Calculations on GeF4 (I-43m, no. 217) (2 GPa) with SOGGA yield a calculated electronic band gap of 5.38 eV.
With HSE06, we obtain for orthorhombic NiGe (Pnma, no. 62) ((001) plane strained biaxially by -3%) (remark: doubtful) a total energy per atom referenced to zero strain of 21.90 meV per atom.
With HSE06, we obtain for RbK2TlBr4 (P2/m, no. 10) ((001) plane strained biaxially by +2.4%) a calculated lowest direct band-gap energy E_dir of 4.693 eV.
Calculations on MnGa4 (Im-3m) (at 8 GPa) with WC yield a magnetic moment per atom of 0.00 μ_B/atom.
Calculations on ScNi4Cu (F-43m, no. 216) with HISS (remark: without LO-TO splitting) yield a highest optical phonon frequency at Γ of 397 cm^-1.
Calculations on LiNbO3-type ZnTiO3 (R3c, no. 161) with HSE06 yield a heat of formation of -2.54 eV per atom. Experiment gives ZnTiO3 (R-3) a formation enthalpy of -309.1 kcal/mol (298 K).
Calculations on HfRh4Zn2Al (P4/mmm) with PBEsol yield a V/N of 14.0 Å3/atom.
With SevenNet-0 (machine-learned potential), we obtain for Au2NiIn (I-4m2, no. 119) an isotropic shear modulus μ (Hill approximation) of 3.32 GPa, a Young's modulus (Voigt–Reuss–Hill average) of 9.85 GPa, a c11 of 116.0 GPa, a c12 of 112.2 GPa, a c13 of 109.6 GPa and a c33 of 135.7 GPa.
Calculations on Cr3Si-type Nb3Rh with PET-OMAD-S (machine-learned potential) (remark: without LO-TO splitting) yield a highest optical phonon frequency at Γ of 260 cm^-1.
Calculations on Ag4Zn2Al (I4/mmm, no. 139) with MACE-MPA-0 (machine-learned potential) (remark: doubtful: it relaxed to a cell whose proportions differ from the given one's by over 8%; without LO-TO splitting) yield a highest optical phonon frequency at Γ of 233 cm^-1.
Calculations on Hf3TiRh4Sb4 (P-43m, no. 215) with r2SCAN yield an effective mass of electrons of 0.67 mₑ.
With PBEsol, we obtain for Co8Al3C (P422, no. 89) (in the unit cell of W8Al3C) a magnetic moment per atom of 0.90 μ_B/atom.